Relaxed structures from a DFT study of these cases:
- a Si dangling bond (backed by three Si) with added NH2 near the interface of nitrided SiO2 on Si(001)
- a Si dangling bond (backed by three Si) near the interface of nitrided SiO2 on Si(001)

They can include metastable forms and reference structures, such as a clean host or a free molecule. Learned potentials proposed many of the starting structures, and made any amorphous part.

A periodic cell (H6N10O79Si169), relaxed in r2SCAN:
264
Lattice="12.1738 0 0 0 12.1738 0 0.1774 0.0424 29.7856" pbc="T T T"
O 0.747 5.771 0.131
O 4.867 9.85 0.167
O 7.219 2.595 0.305
Si 10.702 11.723 0.333
Si 1.619 0.291 0.368
Si 8.769 3.05 0.558
O 1.289 3.411 0.64
Si 4.035 5.385 0.552
Si 10.77 7.882 0.593
Si 6.365 10.367 0.61
Si 5.786 1.918 0.667
Si 8.489 7.002 0.729
Si 3.42 9.284 0.72
Si 0.075 6.342 1.558
Si 9.795 1.259 1.734
Si 1.414 2.21 1.747
Si 10.946 9.877 1.808
Si 4.856 3.666 1.903
Si 8.612 4.967 1.883
Si 3.757 7.294 1.872
Si 7.35 8.648 1.907
Si 6.106 0.039 2.001
Si 2.422 10.939 1.967
Si 11.645 1.842 3.1
Si 10.559 5.443 3.089
Si 1.839 6.758 3.122
Si 8.029 0.618 3.217
Si 6.739 4.326 3.197
Si 5.556 7.921 3.243
Si 9.168 9.288 3.246
Si 0.597 10.304 3.246
Si 3.08 2.972 3.251
Si 4.243 11.644 3.3
Si 9.856 7.329 4.446
Si 0.035 0.027 4.531
Si 7.378 2.476 4.532
Si 11.053 3.649 4.52
Si 2.428 4.885 4.485
Si 6.146 6.108 4.599
Si 1.251 8.507 4.587
Si 4.896 9.762 4.571
Si 3.699 1.247 4.689
Si 8.578 11.029 4.661
Si 5.573 1.862 5.949
Si 9.205 3.081 5.889
Si 0.659 4.277 5.911
Si 4.268 5.49 5.881
Si 8.024 6.724 5.868
Si 11.6 7.918 5.92
Si 3.084 9.137 5.93
Si 6.722 10.381 5.941
Si 1.835 0.622 5.955
Si 10.428 11.614 5.962
Si 6.137 0.024 7.308
Si 9.8 1.27 7.286
Si 1.256 2.47 7.293
Si 4.913 3.692 7.276
Si 8.596 4.909 7.26
Si 12.215 6.098 7.277
Si 3.69 7.303 7.277
Si 7.372 8.535 7.256
Si 11.016 9.752 7.287
Si 2.466 10.959 7.291
Si 7.979 0.63 8.638
Si 3.089 3.07 8.645
Si 6.748 4.315 8.621
Si 10.401 5.514 8.647
Si 1.866 6.704 8.644
Si 5.535 7.916 8.618
Si 9.181 9.149 8.638
Si 4.296 11.581 8.642
Si 11.612 1.871 8.657
Si 0.66 10.34 8.663
Si 12.22 0.017 9.986
Si 3.678 1.233 9.989
Si 7.36 2.47 9.963
Si 11.018 3.705 10.006
Si 2.502 4.901 10.024
Si 6.147 6.124 10.021
Si 9.781 7.332 10.021
Si 1.253 8.508 10.029
Si 4.899 9.736 9.988
Si 8.573 10.97 9.997
Si 5.523 1.855 11.298
Si 9.181 3.096 11.326
Si 6.731 10.347 11.33
Si 10.406 11.578 11.347
Si 1.863 0.604 11.36
Si 0.672 4.29 11.374
Si 4.323 5.541 11.403
Si 7.966 6.719 11.401
Si 11.595 7.93 11.403
Si 3.078 9.116 11.382
Si 9.808 1.268 12.641
Si 6.078 12.184 12.632
Si 1.297 2.447 12.704
Si 4.982 3.678 12.681
Si 7.336 8.553 12.745
Si 2.411 10.927 12.73
Si 8.578 4.871 12.752
Si 12.215 6.094 12.756
Si 3.707 7.355 12.826
Si 10.988 9.776 12.756
Si 7.926 0.676 13.892
Si 11.638 1.818 14.037
Si 3.173 3.058 14.002
Si 4.263 11.527 14.009
Si 6.763 4.248 14.126
Si 10.413 5.419 14.125
Si 1.827 6.73 14.148
Si 9.155 9.184 14.097
Si 5.563 7.977 14.196
Si 0.605 10.352 14.185
Si 3.732 1.2 15.316
Si 8.514 11.126 15.312
Si 7.357 2.371 15.425
Si 2.526 4.838 15.373
Si 9.79 7.292 15.374
Si 12.17 0.045 15.519
Si 11.039 3.569 15.491
Si 6.165 6.053 15.498
Si 4.964 9.88 15.55
Si 1.183 8.527 15.594
Si 1.856 0.908 16.703
Si 5.655 1.284 16.655
Si 9.359 2.418 16.677
Si 0.881 3.864 16.71
Si 4.175 5.824 16.731
Si 7.937 6.977 16.726
Si 6.609 11.241 16.693
Si 10.102 12.179 16.69
Si 3.19 8.896 16.802
Si 11.381 8.079 16.88
H 10.795 9.447 16.944
O 3.701 7.36 17.03
O 7.261 8.494 17.017
O 1.395 2.394 17.263
O 0.733 4.87 17.984
O 2.348 12.162 17.985
N 5.112 1.92 18.145
O 9.066 3.226 18.126
O 4.251 5.194 18.236
N 9.964 11.354 18.248
N 3.016 9.496 18.448
O 0.424 10.499 18.378
N 7.185 10.818 18.362
H 4.242 1.57 18.518
Si 7.052 9.113 18.519
Si 1.967 10.81 18.809
H 5.709 2.281 18.873
Si 8.432 6.703 19.024
O 5.579 8.73 19.031
Si 8.476 11.676 19.103
Si 11.212 7.479 19.236
Si 11.207 10.595 19.206
O 8.204 1.112 19.301
O 8.153 8.298 19.413
Si 8.436 2.708 19.528
Si 0.862 5.234 19.551
O 7.163 5.864 19.559
Si 4.083 8.752 19.613
Si 3.829 5.608 19.748
N 9.969 6.219 19.685
O 0.453 6.806 19.717
O 6.956 3.309 19.909
O 3.726 7.209 19.973
N 10.986 9.032 20.048
O 2.363 4.991 20.093
O 11.908 4.369 20.329
O 1.984 11.067 20.405
O 11.346 11.718 20.392
Si 6.573 4.758 20.561
O 8.767 11.166 20.621
Si 10.387 4.82 20.722
O 4.972 4.928 20.686
N 9.43 3.309 20.818
O 4.06 9.648 20.971
Si 10.098 11.683 21.429
Si 2.927 10.603 21.635
Si 10.75 9.022 21.784
O 7.366 5.007 21.952
O 9.841 0.904 22.109
O 9.439 8.196 22.241
Si 9.331 2.409 22.331
O 10.487 5.359 22.27
O 3.486 11.968 22.293
O 10.5 10.502 22.429
O 12.053 8.475 22.582
O 2.168 9.736 22.754
O 7.861 2.253 23.04
O 5.855 0.531 23.078
O 10.397 3.019 23.364
Si 7.066 5.655 23.403
O 5.469 5.533 23.479
Si 4.317 0.338 23.555
O 0.434 4.457 23.61
Si 11 4.502 23.553
O 7.45 7.221 23.555
Si 0.957 9.118 23.609
Si 8.761 8.173 23.724
Si 6.997 1.242 23.989
O 2.913 5.243 23.996
O 3.861 1.79 24.152
O 8.403 9.656 24.301
O 7.809 4.783 24.548
O 7.926 0.081 24.57
Si 4.383 5.44 24.64
O 1.446 7.924 24.582
O 0.373 10.279 24.558
Si 1.588 4.652 24.713
H 9.686 7.541 24.657
O 4.167 11.411 24.734
O 10.389 5.044 24.943
O 10.296 11.459 25.086
O 6.192 1.969 25.238
Si 8.742 11.002 25.153
Si 4.634 2.47 25.439
O 1.885 3.303 25.545
O 4.669 4.093 25.497
O 4.516 6.803 25.5
Si 8.986 4.64 25.658
Si 11.67 10.922 25.738
O 1.121 5.668 25.857
Si 0.909 7.24 25.949
O 5.367 9.401 25.884
Si 4.366 10.665 26.138
O 11.511 7.448 26.214
O 9.058 3.137 26.255
Si 5.268 7.875 26.459
O 0.365 12.056 26.487
O 2.984 10.017 26.706
O 8.369 10.764 26.707
O 6.744 7.362 26.787
N 3.776 2.051 26.896
O 8.714 5.645 26.872
O 11.264 9.884 26.902
Si 2.291 2.938 27.074
O 1.7 7.797 27.228
O 9.22 8.195 27.24
O 4.861 11.756 27.246
Si 10.818 8.404 27.313
O 10.8 1.484 27.475
Si 8.148 7.014 27.486
Si 9.398 2.262 27.586
O 1.155 2.026 27.731
Si 2.872 8.755 27.728
Si 12.248 0.845 27.76
H 7.268 1.346 27.792
O 4.301 7.973 27.76
N 8.234 1.047 27.854
Si 4.213 0.852 28.046
O 2.34 4.25 28.049
Si 8.445 11.548 28.122
O 9.543 3.31 28.834
O 11.345 8.088 28.794
O 9.867 11.327 28.896
O 2.95 0.416 28.967
O 5.349 1.486 29.008
O 7.298 10.851 29.025
O 7.927 6.815 29.06
H 5.118 5.625 29.175
O 2.562 9.203 29.236
N 0.216 0.108 29.343
Si 2.093 4.702 29.606

A periodic cell (H6N10O79Si169), relaxed in r2SCAN:
264
Lattice="12.1738 0 0 0 12.1738 0 0.1774 0.0424 29.7856" pbc="T T T"
O 0.745 5.774 0.125
O 4.863 9.854 0.161
O 7.216 2.599 0.3
Si 10.698 11.727 0.328
Si 1.615 0.295 0.363
Si 4.032 5.388 0.547
Si 8.765 3.054 0.552
O 1.287 3.415 0.635
Si 10.767 7.886 0.589
Si 6.361 10.371 0.604
Si 5.782 1.921 0.662
Si 8.486 7.003 0.725
Si 3.416 9.287 0.714
Si 0.073 6.345 1.552
Si 9.791 1.264 1.729
Si 1.411 2.215 1.742
Si 10.942 9.881 1.804
Si 4.853 3.67 1.898
Si 8.61 4.971 1.88
Si 3.754 7.298 1.867
Si 7.347 8.651 1.901
Si 6.103 0.043 1.996
Si 2.418 10.942 1.961
Si 11.642 1.847 3.096
Si 10.557 5.447 3.085
Si 1.837 6.762 3.117
Si 8.026 0.623 3.212
Si 3.077 2.976 3.246
Si 6.736 4.33 3.192
Si 5.553 7.926 3.237
Si 9.164 9.292 3.241
Si 0.594 10.309 3.24
Si 4.24 11.648 3.294
Si 9.854 7.333 4.44
Si 0.033 0.032 4.525
Si 7.376 2.481 4.528
Si 11.051 3.654 4.516
Si 2.426 4.89 4.48
Si 6.144 6.112 4.594
Si 1.249 8.512 4.581
Si 4.894 9.767 4.565
Si 3.698 1.252 4.684
Si 8.576 11.034 4.655
Si 1.833 0.627 5.949
Si 5.571 1.867 5.944
Si 9.203 3.086 5.885
Si 0.657 4.283 5.906
Si 4.266 5.495 5.876
Si 8.022 6.729 5.863
Si 11.598 7.923 5.914
Si 3.082 9.141 5.924
Si 6.72 10.386 5.935
Si 10.426 11.619 5.956
Si 6.136 0.029 7.302
Si 9.799 1.274 7.281
Si 1.255 2.475 7.288
Si 4.911 3.697 7.271
Si 8.595 4.915 7.256
Si 12.214 6.105 7.272
Si 3.688 7.309 7.272
Si 7.371 8.54 7.25
Si 11.015 9.758 7.281
Si 2.466 10.964 7.284
Si 7.978 0.635 8.633
Si 3.088 3.076 8.64
Si 6.747 4.32 8.616
Si 10.4 5.521 8.642
Si 1.865 6.712 8.641
Si 5.534 7.922 8.612
Si 9.179 9.156 8.631
Si 4.295 11.586 8.636
Si 11.611 1.876 8.652
Si 0.661 10.345 8.655
Si 12.223 0.02 9.977
Si 3.678 1.238 9.984
Si 7.36 2.475 9.957
Si 11.019 3.711 9.999
Si 2.501 4.907 10.018
Si 6.146 6.13 10.015
Si 9.781 7.34 10.015
Si 1.253 8.517 10.027
Si 4.897 9.742 9.982
Si 8.573 10.975 9.992
Si 5.522 1.86 11.293
Si 9.182 3.102 11.318
Si 6.728 10.352 11.326
Si 10.411 11.58 11.336
Si 1.863 0.61 11.356
Si 0.671 4.296 11.369
Si 4.322 5.548 11.396
Si 7.967 6.726 11.394
Si 11.594 7.938 11.4
Si 3.079 9.128 11.38
Si 9.816 1.271 12.625
Si 6.078 12.19 12.628
Si 1.296 2.452 12.698
Si 4.984 3.685 12.673
Si 8.579 4.879 12.743
Si 12.212 6.1 12.749
Si 7.335 8.559 12.74
Si 2.413 10.939 12.733
Si 3.705 7.363 12.819
Si 10.989 9.784 12.755
Si 7.937 0.68 13.871
Si 11.636 1.825 14.031
Si 3.175 3.064 13.993
Si 4.263 11.547 14.017
Si 6.767 4.251 14.115
Si 10.412 5.423 14.12
Si 1.823 6.74 14.139
Si 9.152 9.191 14.094
Si 5.561 7.982 14.191
Si 0.605 10.362 14.186
Si 3.735 1.224 15.331
Si 8.517 11.138 15.305
Si 7.37 2.369 15.398
Si 2.52 4.845 15.357
Si 9.786 7.296 15.368
Si 12.175 0.06 15.517
Si 11.038 3.574 15.487
Si 6.163 6.054 15.492
Si 4.955 9.883 15.546
Si 1.178 8.531 15.592
Si 1.861 0.919 16.715
Si 5.678 1.265 16.651
Si 9.357 2.422 16.667
Si 0.88 3.872 16.702
Si 4.169 5.822 16.719
Si 7.932 6.982 16.72
Si 6.61 11.23 16.689
Si 10.106 12.187 16.687
Si 3.184 8.891 16.802
Si 11.375 8.081 16.878
H 10.786 9.449 16.937
O 3.7 7.354 17.037
O 7.257 8.499 17.013
O 1.405 2.411 17.268
O 0.731 4.888 17.969
O 2.313 12.144 17.974
O 9.046 3.223 18.116
N 5.179 1.711 18.229
O 4.233 5.155 18.22
N 9.962 11.359 18.245
H 4.644 2.561 18.344
N 3.009 9.49 18.444
O 0.413 10.474 18.381
N 7.183 10.818 18.358
Si 7.047 9.112 18.517
Si 1.955 10.802 18.807
H 5.794 1.593 19.018
Si 8.421 6.699 19.017
O 5.574 8.734 19.027
Si 8.475 11.676 19.098
Si 11.201 7.477 19.234
Si 11.199 10.589 19.207
O 8.181 1.109 19.297
O 8.145 8.294 19.411
Si 8.413 2.711 19.518
Si 0.852 5.236 19.541
O 7.15 5.86 19.545
Si 4.076 8.75 19.607
Si 3.82 5.601 19.736
N 9.959 6.215 19.676
O 0.441 6.806 19.718
O 6.942 3.308 19.915
O 3.724 7.201 19.948
N 10.969 9.027 20.049
O 2.353 4.988 20.083
O 11.898 4.362 20.308
O 1.971 11.053 20.403
O 11.341 11.712 20.393
Si 6.565 4.756 20.556
O 8.761 11.166 20.616
Si 10.378 4.813 20.709
O 4.961 4.925 20.675
N 9.421 3.305 20.806
O 4.049 9.635 20.971
Si 10.091 11.681 21.428
Si 2.918 10.596 21.631
Si 10.737 9.018 21.785
O 7.358 5.021 21.945
O 9.832 0.903 22.104
O 9.428 8.191 22.245
Si 9.322 2.409 22.32
O 10.486 5.355 22.255
O 3.48 11.96 22.289
O 10.486 10.498 22.429
O 12.043 8.474 22.581
O 2.162 9.731 22.754
O 7.851 2.255 23.03
O 5.848 0.531 23.07
O 10.388 3.019 23.353
Si 7.055 5.66 23.398
Si 4.31 0.335 23.548
Si 10.993 4.501 23.542
O 5.458 5.533 23.471
O 0.428 4.454 23.604
O 7.434 7.226 23.559
Si 0.948 9.117 23.606
Si 8.748 8.175 23.727
Si 6.989 1.244 23.981
O 2.903 5.248 23.994
O 3.853 1.787 24.146
O 8.394 9.66 24.299
O 7.799 4.786 24.542
O 7.92 0.085 24.563
Si 4.374 5.441 24.635
O 1.435 7.923 24.581
O 0.365 10.28 24.554
Si 1.578 4.652 24.709
H 9.67 7.542 24.662
O 4.165 11.411 24.73
O 10.381 5.047 24.929
Si 8.735 11.006 25.149
O 10.29 11.463 25.081
O 6.185 1.97 25.229
Si 4.626 2.47 25.431
O 1.88 3.304 25.541
O 4.66 4.092 25.49
O 4.512 6.802 25.497
Si 8.98 4.644 25.649
Si 11.663 10.925 25.733
O 1.107 5.666 25.854
Si 0.899 7.239 25.947
O 5.362 9.401 25.882
Si 4.361 10.665 26.134
O 9.053 3.142 26.249
O 11.501 7.45 26.213
Si 5.262 7.874 26.456
O 0.359 12.059 26.482
O 2.978 10.017 26.7
O 8.363 10.77 26.702
O 6.738 7.363 26.788
N 3.77 2.052 26.89
O 8.712 5.652 26.862
O 11.257 9.888 26.898
Si 2.287 2.94 27.069
O 1.693 7.796 27.225
O 9.213 8.201 27.242
O 4.855 11.756 27.243
Si 10.81 8.409 27.311
O 10.795 1.489 27.47
Si 8.143 7.016 27.483
Si 9.393 2.268 27.58
O 1.15 2.029 27.727
Si 2.864 8.755 27.724
Si 12.243 0.849 27.755
N 8.229 1.053 27.848
H 7.263 1.351 27.785
O 4.293 7.972 27.756
Si 4.208 0.854 28.04
O 2.337 4.252 28.044
Si 8.44 11.554 28.118
O 9.538 3.316 28.828
O 11.342 8.094 28.791
O 9.862 11.332 28.891
O 2.945 0.42 28.962
O 5.345 1.489 29.002
O 7.293 10.857 29.021
O 7.925 6.81 29.056
H 5.116 5.629 29.17
O 2.557 9.205 29.231
N 0.211 0.112 29.338
Si 2.09 4.706 29.6

A periodic cell (H6N10O79Si169), relaxed in HSE06:
264
Lattice="12.1738 0 0 0 12.1738 0 0.1774 0.0424 29.7856" pbc="T T T"
O 0.736 5.75 0.16
O 4.878 9.833 0.188
O 7.217 2.588 0.338
Si 10.703 11.729 0.345
Si 1.615 0.294 0.379
Si 8.764 3.045 0.578
Si 4.021 5.373 0.579
Si 10.767 7.88 0.617
Si 6.37 10.362 0.627
Si 5.782 1.913 0.683
O 1.284 3.397 0.667
Si 3.427 9.273 0.73
Si 8.496 6.99 0.753
Si 0.07 6.335 1.579
Si 9.794 1.257 1.752
Si 1.409 2.2 1.773
Si 10.943 9.879 1.82
Si 4.854 3.659 1.923
Si 8.611 4.959 1.908
Si 3.752 7.287 1.891
Si 7.35 8.639 1.92
Si 6.102 0.033 2.017
Si 2.422 10.931 1.969
Si 11.641 1.837 3.12
Si 10.559 5.438 3.106
Si 1.836 6.754 3.139
Si 8.026 0.612 3.229
Si 6.737 4.32 3.214
Si 3.079 2.964 3.268
Si 5.555 7.914 3.254
Si 9.167 9.284 3.256
Si 0.598 10.3 3.253
Si 4.237 11.638 3.31
Si 0.035 0.019 4.541
Si 7.377 2.47 4.543
Si 11.054 3.646 4.535
Si 2.428 4.88 4.496
Si 9.855 7.326 4.453
Si 6.145 6.103 4.611
Si 1.249 8.505 4.596
Si 4.895 9.757 4.577
Si 3.699 1.239 4.702
Si 8.576 11.024 4.67
Si 9.205 3.076 5.898
Si 0.661 4.273 5.921
Si 4.267 5.485 5.889
Si 8.025 6.72 5.874
Si 11.599 7.915 5.926
Si 3.084 9.131 5.935
Si 6.72 10.376 5.946
Si 1.834 0.615 5.963
Si 5.573 1.856 5.957
Si 10.428 11.608 5.968
Si 6.138 0.018 7.312
Si 9.802 1.264 7.29
Si 1.258 2.464 7.299
Si 4.913 3.686 7.28
Si 8.596 4.905 7.265
Si 0.042 6.096 7.281
Si 3.689 7.298 7.281
Si 7.372 8.53 7.258
Si 11.016 9.748 7.291
Si 2.468 10.952 7.294
Si 7.981 0.624 8.639
Si 3.091 3.065 8.648
Si 6.748 4.31 8.622
Si 10.402 5.511 8.647
Si 1.867 6.701 8.648
Si 5.536 7.911 8.618
Si 9.18 9.145 8.637
Si 4.297 11.575 8.643
Si 11.614 1.865 8.659
Si 0.663 10.333 8.662
Si 3.681 1.227 9.988
Si 7.362 2.465 9.959
Si 11.022 3.701 10.003
Si 2.503 4.897 10.023
Si 6.147 6.119 10.019
Si 9.782 7.329 10.018
Si 1.255 8.505 10.03
Si 4.899 9.73 9.985
Si 8.575 10.964 9.995
Si 12.227 12.183 9.98
Si 5.526 1.849 11.294
Si 9.184 3.093 11.318
Si 6.731 10.341 11.325
Si 10.414 11.568 11.334
Si 1.866 0.598 11.356
Si 0.674 4.286 11.371
Si 4.324 5.537 11.399
Si 7.968 6.715 11.395
Si 11.595 7.926 11.399
Si 3.081 9.115 11.38
Si 9.819 1.259 12.618
Si 6.081 12.178 12.625
Si 1.3 2.441 12.695
Si 4.988 3.674 12.671
Si 8.581 4.869 12.743
Si 12.212 6.09 12.749
Si 7.337 8.549 12.736
Si 2.416 10.926 12.729
Si 3.707 7.351 12.818
Si 10.993 9.772 12.75
Si 7.942 0.668 13.862
Si 11.638 1.812 14.02
Si 3.179 3.051 13.989
Si 4.267 11.531 14.009
Si 6.771 4.239 14.112
Si 10.413 5.414 14.12
Si 1.824 6.731 14.136
Si 9.156 9.179 14.086
Si 5.565 7.971 14.185
Si 0.608 10.349 14.179
Si 3.737 1.206 15.321
Si 2.521 4.834 15.348
Si 8.526 11.127 15.292
Si 7.374 2.352 15.388
Si 9.787 7.291 15.367
Si 12.178 0.049 15.502
Si 11.04 3.557 15.475
Si 6.167 6.047 15.483
Si 4.961 9.87 15.538
Si 1.18 8.522 15.588
Si 5.684 1.244 16.631
Si 1.861 0.903 16.702
Si 9.36 2.403 16.655
Si 0.881 3.854 16.689
Si 4.17 5.817 16.704
Si 7.93 6.977 16.717
Si 6.621 11.213 16.671
Si 10.113 12.175 16.672
Si 3.189 8.884 16.797
Si 11.373 8.087 16.871
H 10.79 9.457 16.923
O 3.703 7.349 17.014
O 7.243 8.485 17.012
O 1.405 2.394 17.247
O 0.73 4.865 17.956
O 2.306 12.128 17.96
O 9.056 3.204 18.102
N 5.184 1.699 18.203
O 4.232 5.153 18.202
N 9.975 11.355 18.231
H 4.619 2.528 18.308
N 7.199 10.809 18.337
N 3.015 9.482 18.438
O 0.42 10.449 18.385
Si 7.048 9.107 18.512
Si 1.96 10.792 18.804
H 5.801 1.61 18.992
Si 8.424 6.692 19.012
O 5.578 8.754 19.038
Si 8.486 11.672 19.077
Si 11.197 7.47 19.226
Si 11.201 10.575 19.198
O 8.191 1.103 19.279
O 8.141 8.281 19.4
Si 8.422 2.703 19.506
Si 0.852 5.227 19.522
O 7.166 5.842 19.546
Si 4.079 8.745 19.605
Si 3.825 5.594 19.718
N 9.963 6.208 19.667
O 0.439 6.795 19.69
O 6.952 3.297 19.905
O 3.739 7.192 19.931
N 10.963 9.016 20.043
O 2.355 4.99 20.062
O 11.901 4.357 20.293
O 1.987 11.053 20.396
O 11.35 11.697 20.379
Si 6.569 4.741 20.549
O 8.771 11.165 20.595
Si 10.386 4.807 20.702
O 4.966 4.913 20.651
N 9.422 3.303 20.797
O 4.035 9.612 20.978
Si 10.098 11.679 21.406
Si 2.914 10.584 21.633
Si 10.728 9.02 21.779
O 7.343 5.003 21.947
O 9.847 0.904 22.072
O 10.502 5.337 22.248
O 9.42 8.201 22.248
Si 9.327 2.4 22.308
O 3.483 11.937 22.305
O 10.478 10.502 22.413
O 12.03 8.484 22.58
O 2.143 9.727 22.752
O 7.863 2.228 23.025
O 5.844 0.523 23.071
O 10.392 3.007 23.342
Si 7.05 5.651 23.397
Si 10.993 4.487 23.541
O 5.453 5.539 23.47
Si 4.313 0.315 23.56
O 0.425 4.445 23.63
O 7.443 7.212 23.555
Si 0.93 9.124 23.609
Si 8.743 8.175 23.729
Si 6.988 1.232 23.978
O 2.901 5.254 24.008
O 3.847 1.76 24.163
O 8.378 9.651 24.316
O 7.786 4.776 24.543
O 7.907 0.071 24.572
Si 4.377 5.436 24.638
O 1.399 7.931 24.59
O 0.354 10.29 24.555
Si 1.581 4.656 24.726
H 9.674 7.548 24.66
O 4.185 11.392 24.743
O 10.36 5.033 24.918
O 10.274 11.444 25.092
O 6.182 1.964 25.22
Si 8.72 10.996 25.165
Si 4.626 2.459 25.433
O 4.663 4.08 25.475
O 4.533 6.787 25.509
O 1.893 3.315 25.56
Si 8.966 4.637 25.65
Si 11.647 10.914 25.742
O 1.117 5.674 25.866
O 5.361 9.39 25.915
Si 0.885 7.242 25.961
O 11.489 7.422 26.246
Si 4.365 10.658 26.154
O 9.05 3.147 26.273
Si 5.258 7.862 26.479
O 0.329 12.046 26.503
O 2.985 10.015 26.721
O 8.356 10.777 26.722
O 6.727 7.36 26.841
N 3.781 2.058 26.904
O 8.695 5.65 26.855
O 11.25 9.863 26.894
Si 2.293 2.937 27.084
O 1.677 7.816 27.23
O 9.206 8.187 27.26
Si 10.802 8.393 27.332
O 4.844 11.76 27.258
O 10.801 1.509 27.494
Si 8.141 7.003 27.507
Si 9.395 2.275 27.603
O 1.159 2.01 27.719
Si 2.86 8.752 27.736
Si 12.239 0.847 27.77
H 7.272 1.352 27.81
O 4.274 7.949 27.763
N 8.236 1.055 27.87
Si 4.21 0.86 28.058
O 2.33 4.232 28.079
Si 8.447 11.557 28.138
O 11.323 8.096 28.817
O 9.531 3.314 28.856
O 9.87 11.341 28.906
O 2.95 0.438 28.987
O 5.346 1.489 29.023
O 7.954 6.782 29.08
O 7.311 10.86 29.055
H 5.1 5.617 29.202
O 2.571 9.195 29.247
N 0.213 0.119 29.355
Si 2.081 4.686 29.632
